[rev-vdW-DF2] α-cristobalite SiO₂(101) with a single-silanol density of 4.9 nm⁻², band of the O-H stretch of hydrogen-bonded OH bonded to Si (one mode per cell) at the reacting site before the step Zr-O-H* + Hf(NMe2)4 → Zr-O-Hf(NMe2)3* + HNMe2 (earlier: ZrCl4 binds at O-H and loses Cl as HCl, then H2O replaces the grafted group's Cl with OH, releasing HCl (three times)), simulation cell of 1.6 nm² (remark: not checked against measurements): infrared intensity (per cell, field normal to the surface) = 240 km/mol